First-principles data

Q: What does r2SCAN+rVV10 give for perovskite SrZrO3 with 1 Na for Sr and 1 F for O in 8 formula units (lowest arrangement found, stress-free, space group Pm) (remark: not checked against measurements)?
A: The maximum O displacement from the ideal position is 0.56 Å and the maximum F displacement from the ideal position is 0.59 Å.

Q: What does r2SCAN+rVV10 give for a (110)-stacked superlattice of perovskite-structured SrTiO3 and SrZrO3 (1 and 3 cation planes in turn, stress-free, space group P21) (remark: not checked against measurements)?
A: The maximum O displacement from the ideal position is 0.48 Å.

Q: What does r2SCAN+rVV10 give for rutile TiO2 with 1 Nd for Ti and 1 Ta for Ti in 16 formula units (lowest arrangement found, stress-free, space group Cm) (remark: not checked against measurements; the rutile cell is partly reconstructed; the rutile cell can't hold a distortion that may lower it)?
A: The maximum O displacement from the ideal position is 0.50 Å.

Task: estimate the r2SCAN+rVV10 result for perovskite SrZrO3 with 2 Ga for Zr and 1 O vacancy in 8 formula units (lowest arrangement found, stress-free, space group Amm2) (remark: not checked against measurements).
Answer: maximum O displacement from the ideal position 0.58 Å